{"formula": "B2 MgAg", "sg": "Pm3̄m", "case": "ε = +3% along [110], all other strain components zero", "xc": "PBE", "lowest optical phonon at the zone centre (negative if imaginary) [cm⁻¹]": 170.7}
{"formula": "Zr₂S₃Se", "sg": "P3m1", "xc": "PET-OMat-S+D3(BJ) (machine-learned potential)", "shear modulus (Hill average) [GPa]": 27.38, "Young's modulus (Hill average) [GPa]": 66.96, "elastic constant C11 [GPa]": 125.4, "elastic constant C12 [GPa]": 29.36, "elastic constant C13 [GPa]": 10.81, "elastic constant C33 [GPa]": 50.65}
{"formula": "Ga₃Al₂Sb₅", "sg": "R3m", "xc": "r2SCAN", "hole mass (harmonic mean over directions) [m_e]": 0.108}
{"formula": "rhombohedral lanthanum gallium oxide", "sg": "R3̄c", "case": "-0.75% [0001] uniaxial strain", "xc": "LDA", "remark": "doubtful", "hole mass (harmonic mean over directions) [m_e]": 1.312}